[r2SCAN, harmonic] lead titanium oxide (P2/c, #13): r2SCAN frequency of the lowest optical mode at Γ (negative values denote imaginary frequencies) = 53 cm⁻¹, r2SCAN maximum zone-center phonon frequency without the nonanalytic correction = 895 cm⁻¹, minimum r2SCAN phonon frequency at cell-doubling zone-boundary points (negative if imaginary) = 17 cm⁻¹, largest imaginary phonon frequency (r2SCAN, given as negative, 0 if none) = 0 cm⁻¹, upper limit of the r2SCAN phonon spectrum = 916 cm⁻¹, r²SCAN mean phonon frequency = 317 cm⁻¹ [observed: PbTiO3 (tetragonal, P4mm): highest zone-centre phonon = 794 cm⁻¹ (single crystal, A1(LO3) mode, Raman)]
[r2SCAN, harmonic] Fe4 Ge3 Hf2 Nb2 Si4 (I4/mmm, #139): r2SCAN frequency of the lowest optical mode at Γ (negative values denote imaginary frequencies) = 93 cm⁻¹, r2SCAN maximum zone-center phonon frequency without the nonanalytic correction = 455 cm⁻¹, minimum r2SCAN phonon frequency at cell-doubling zone-boundary points (negative if imaginary) = 52 cm⁻¹, largest imaginary phonon frequency (r2SCAN, given as negative, 0 if none) = 0 cm⁻¹, upper limit of the r2SCAN phonon spectrum = 462 cm⁻¹, r²SCAN mean phonon frequency = 225 cm⁻¹